| Formula | System | Functional | Remark | Result |
|---|---|---|---|---|
| CH3NCCH adsorbed on Al-terminated RuAl(100) | - | r2SCAN+rVV10//rev-vdW-DF2 | the same calculation in rev-vdW-DF2 missed its lab check | ΔEf (vs. CH4(g), NH3(g), H2(g)) 3.98 eV |
| CH2N adsorbed on Si-terminated TiSi(210) (axes b < c < a) | - | RPBE//rev-vdW-DF2 | the same calculation in rev-vdW-DF2 missed its lab check | ΔEf (vs. CH4(g), NH3(g), H2(g)) 1.51 eV |
| Cl-for-O substitution in amorphous In-Ga oxide with 1 In to every 1 Ga | at an O site originally bonded to Ga at 1.84 Å, Ga at 1.84 Å, In at 2.18 Å, Fermi level at the conduction band minimum, against ½Cl2 and ½O2 | DD-PBE0 | a learned potential made the glass; not checked against measurements; one site in one model | defect formation energy, q = +1 2.58 eV |
| BHF(ads) on Mo(321) | - | r2SCAN+rVV10//rev-vdW-DF2 | the same calculation in rev-vdW-DF2 missed its lab check | ΔEf (vs. BH3(g), HF(g), H2(g)) -3.43 eV |
| O2 as a molecular interstitial in an amorphous Ga2O3 matrix | mean over sites beside voids, Fermi level at the conduction band minimum, against O2 gas | HSE06 (relaxed in HSE06) | a learned potential made the glass; not checked against measurements, and a related check on crystals missed; without dispersion | defect formation energy, q = 0 0.89 eV; defect formation energy, q = -1 -0.03 eV; defect formation energy, q = -2 -1.21 eV |
| self-trapped holes (a peroxide at charge +2) in amorphous In-Ga-Zn oxide (In:Ga:Zn = 1:4:1) | on atoms within a few Å of an O site at the top of the valence band, originally bonded to Ga at 1.82 Å, Zn at 2.00 Å, In at 2.12 Å, Fermi level at the conduction band minimum, against the perfect film | DD-PBE0 | a learned potential made the glass; not checked against measurements, and a related check on crystals missed; a single hole may be bound too weakly; one site in one model | defect formation energy, q = +1 2.91 eV |
| CH3C(O)CHCHCHC(ads) on Rh(211) | - | rev-vdW-DF2 | this method missed its lab check | ΔEf (vs. CH4(g), H2O(g), H2(g)) 4.49 eV |
| chlorine interstitial defect in amorphous In-Ga-Zn oxide of metal composition In:Ga:Zn = 5:1:3 | at a site where it rests at charge -1 as a chloride ion, with Cl bonded to Zn at 2.54 Å, Zn at 2.54 Å, Zn at 2.62 Å, In at 2.93 Å, Fermi level at the conduction band minimum, against ½Cl2 | HSE06 (relaxed in HSE06) | a learned potential made the glass; not checked against measurements; one site in one model | defect formation energy, q = -1 -0.85 eV |
| CH3N(CH2)CH3* on Al-terminated Al3Ta(110) | - | optB88-vdW//rev-vdW-DF2 | the same calculation in rev-vdW-DF2 missed its lab check | ΔEf (vs. CH4(g), NH3(g), H2(g)) 1.71 eV |
| CH3CH2C* on Al-terminated Al3Ti(110) | - | r2SCAN+rVV10//rev-vdW-DF2 | the same calculation in rev-vdW-DF2 missed its lab check | energy of formation from CH4(g) and H2(g) 2.79 eV |
| cyclo[C(CH2CH3)(SiCl2)CHCHCHCH] adsorbed on Si-terminated NiSi2(111) | - | RPBE//rev-vdW-DF2 | the same calculation in rev-vdW-DF2 missed its lab check | energy of formation from CH4(g), SiH4(g), HCl(g) and H2(g) 7.05 eV |
| SiH3SiH2 adsorbed on Ru(0001) | - | rev-vdW-DF2 | this method missed its lab check; an adsorbate has partly split; some starts fell apart, so it may be short-lived | energy of formation from SiH4(g) and H2(g) -4.57 eV |
| hydrogen interstitial defect in amorphous In-Ga-Zn oxide of metal composition In:Ga:Zn = 1:2:1 | mean over 4 sites with 1 In + 1 Zn around the site, Fermi level at the conduction band minimum, against ½H2 | hybrid DFT (HSE06) | a learned potential made the glass; not checked against measurements | E_f (q = -1, hydride only at q = -1) 1.15 eV |
| one absorbed water molecule (undissociated or split into a hydroxyl pair) in an amorphous oxide with cation ratio In:Ga:Zn = 1:3:2 | mean over sites beside voids, Fermi level at the conduction band minimum, against water vapour | HISS | a learned potential made the glass; not checked against measurements, and a related check on crystals missed; without dispersion | formation energy (charge 0, as two hydroxyls) -0.83 eV; formation energy (charge 0, as a whole molecule) -0.33 eV |
| Al/Rh-terminated RhAl(110) with adsorbed CHNH2 | - | optB88-vdW//rev-vdW-DF2 | the same calculation in rev-vdW-DF2 missed its lab check | ΔEf (vs. CH4(g), NH3(g), H2(g)) 1.19 eV |
| atomic C adsorbed on Al-terminated θ-CuAl2(001) precovered with 10.9 O per nm² | 1.46 nm² cell | RPBE//rev-vdW-DF2 | the same calculation in rev-vdW-DF2 missed its lab check on clean surfaces; the surface itself rearranges; the layer rearranges into a higher form than its reference, and a lower one may exist; the layer has a lower arrangement that the search missed; may include a further rebuilding of the surface | energy of formation from CH4(g) and H2(g) 2.16 eV; adsorption energy relative to that on the clean surface (positive = destabilized) 0.07 eV |